Calculated properties

[Boltzmann transport at a constant relaxation time (r2SCAN's bands fitted to HSE06's, with spin-orbit coupling)] Cu2CdSiS4 (No. 121), temperature: 600, bands: hse06, doping: 21: maximum p-type power factor at 600 K (τ = 10 fs) = 71.5 μW/(cm K²), peak thermoelectric power factor (PF) for holes along the most favourable axis at 600 K with a constant relaxation time of 10 fs = 80.6 μW/(cm K²), thermoelectric power factor (PF) anisotropy ratio, best/worst axis, with hole doping optimised for the best axis (T = 600 K) = 1.5
[r2SCAN+U] Na3Li3Fe3(PO4)4 (No. 199) (remark: the magnetic order is undecided): magnetization M = 0.00 μ_B/atom
[r²SCAN] Li5B4 (No. 164): shear modulus of elasticity = 27 GPa, Young's modulus E = 63 GPa
[HSE06, on the structure from r2SCAN, of the electrons alone, at long wavelengths] CuWMoO7 (No. 2): index of refraction = 2.185, n_max − n_min = 0.217
[r2SCAN+U] Cd2NiO4 (C2/m): magnetization M = 0.00 μ_B/atom
[Boltzmann transport at a constant relaxation time (r2SCAN's bands fitted to HSE06's, with spin-orbit coupling)] PdP2 (Pa-3), temperature: 600, bands: hse06, doping: 21: S (p-type, 10²¹ cm⁻³, 600 K, constant τ) = 70 μV K⁻¹, conductivity mass for p-type doping of 10²¹ cm⁻³ at 600 K = 0.25 m_e, Fermi surface complexity factor at a hole concentration of 10²¹ cm⁻³ and 600 K = 10.6, maximum p-type power factor at 600 K (τ = 10 fs) = 69.9 μW/(cm K²), peak thermoelectric power factor (PF) for holes along the most favourable axis at 600 K with a constant relaxation time of 10 fs = 69.9 μW/(cm K²), thermoelectric power factor (PF) anisotropy ratio, best/worst axis, with hole doping optimised for the best axis (T = 600 K) = 1.0
[LAK] K4MgP14 (No. 13): computed direct band gap = 2.55 eV
[r2SCAN+rVV10] In2TaW3O12 (No. 224): cell volume per atom = 13.1 Å^3/atom
[r²SCAN] Re6RuC (No. 187): magnetization M = 0.00 μ_B/atom
[r2SCAN+U] Cu2NiO3 (No. 59): largest local moment = 1.66 μB, magnetization = 0.00 T, energy change from FM to the most stable non-FM ordering = -81 meV per magnetic atom
[r2SCAN+rVV10] Sb8O8BrCl3F4 (No. 6): magnetization M = 0.00 μ_B/atom
[r2SCAN+U] CuZnO2 (P-4m2) (remark: the magnetic order is undecided): largest local moment = 0.68 μB, magnetization = 0.27 T, energy change from FM to the most stable non-FM ordering = 0.0 meV per magnetic atom
[phonons alone in r2SCAN, at 300 K] Mg4O (No. 166), spin-orbit: if heavy: phonon contribution to the electrical resistivity at room temperature at the r2SCAN level, with any spin-orbit coupling (SOC) correction included = 7.24 micro-ohm cm, electron mean free path λ at room temperature (r2SCAN, with any SOC correction) = 19.9 nm
[HSE] CuAu3Ga2Al2Te8 (P-4): cell volume per atom = 29.4 Å^3/atom
[r²SCAN] SmAl2C2 (No. 164) (remark: 4f moments left out): magnetization M = 0.00 μ_B/atom
[r2SCAN+rVV10] HgZnSnS4(121) slab (No. 82): surface energy = 0.57 J m⁻²
[r²SCAN] Ti4NbCN4 (No. 186): incompressibility = 297 GPa
[r2SCAN+rVV10] FeTlAlH6(110) slab (No. 12), another termination, nonmagnetic calculation (remark: perhaps lowered by a distortion): surface energy = 0.39 J m⁻²
[r²SCAN] La3O3(BO3) (No. 147): magnetization M = 0.00 μ_B/atom
[r²SCAN] KNaTa2Si4O14(100) slab (No. 7): surface energy = 0.56 J m⁻²
[r²SCAN] MgAlTi6N8 (No. 225): polarised reflectance contrast ΔR at 633 nm = 0 points, CIELAB a* − b* = 30
[r2SCAN with independent particles and HSE06's gap] Lu2Cu4O5 (P21/m): IPA optical dielectric constant = 4.94, theoretical maximum solar cell efficiency for a film 500 nm thick = 9.5 %, α at λ = 589 nm = 0.15 per μm
[r2SCAN+rVV10] ottemannite ditin trisulfide: max. principal κL (300 K, BTE, r2SCAN) = 4.51 W/mK
[r2SCAN+rVV10] CdIn2Cl6 (No. 149): magnetization M = 0.00 μ_B/atom